Calculations on CdBeSSe [P3m1, #156] with r2SCAN (remark: without LO-TO splitting) yield a top zone-centre optical mode of 610 cm-1.
Calculations on Sr₂Cr₂OSe₂F₂ [I4/mmm, #139] (at 12 gigapascals) with r2SCAN (remark: without LO-TO splitting) yield a top zone-centre optical mode of 527 cm-1.
With vdW-DF3-opt2, we obtain for Zr₄InSiN₂ [P6̄m2, #187] a formation enthalpy of -1.25 eV/atom.
With r2SCAN, we obtain for Cs2KMoBrF5 [I4mm] (+3% biaxial strain in the (001) plane, other dimensions held) a lowest Γ-point phonon frequency excluding acoustic modes (imaginary reported as negative) of 47.67 cm-1.
Calculations on Sc₆In₃PN₂ [C2/m, #12] with PBEsol yield a mean atomic volume of 18.2 Å^3/atom.
With HSE06, we obtain for CaScCu2Ge2 [P-3m1] a formation enthalpy of -0.61 eV/atom.
With SOGGA, we obtain for ZrAgGa₂ [P4/mmm, #123] a mean atomic volume of 16.9 Å^3/atom.
Calculations on ScYO₃ [R3̄, #148] with HSE06 yield a computed bandgap of 6.21 eV. Experimentally, ScYO3 (amorphous) has a band gap of 6.0 eV (film).